Simulation summary

crystal  case  functional  bond-breaking Nb···Br distance [angstrom]  MBO of the breaking Nb–Br bond  bond-breaking Si···H distance [angstrom]  MBO of the breaking Si–H bond  bond-forming Nb···H distance [angstrom]  Nb–H Mayer bond order (forming bond)
the transition state of the gas-phase ligand exchange NbBr5 + SiH2Cl2 → NbHBr4 + SiHBrCl2  singlet path  ωB97X-D3(BJ)  2.74  0.57  1.71  0.37  1.82  0.53